First-principles data

Calculations on Mg₂N₂Sr (space group P3̄m1, trigonal) (uniaxial ε_[11̄00] = +1.5%, ε_⊥ = 0) with DFT (PBEsol) yield a calculated band gap of 1.75 eV.

Calculations on PdAuIn4 (space group P4/mmm) with DFT (r2SCAN) (remark: without LO-TO splitting) yield a highest zone-center phonon of 164 cm⁻¹.